Computed values

bulk InP (F-43m) in which 3.7% of the indium sites are occupied by magnesium (impurity density 7.3×10²⁰ cm⁻³), neutral dopant repeated periodically, cell clamped at the dopant-free r2SCAN+rVV10 lattice, SO coupling ignored
functional: HSE06 on r2SCAN geometries
remark: this method missed its lab check
calculated bandgap shift upon doping, measured between the host-like band edges: 0.021 eV